FeCo3Ni3 [R3m], (11-20) facet, 3.7 Å film / optPBE-vdW / net magnetic moment 1.45 μB/atom
Co4PtNi3 [R3m], (11-20) facet, 3.8 Å film / PBEsol / net magnetic moment 1.25 μB/atom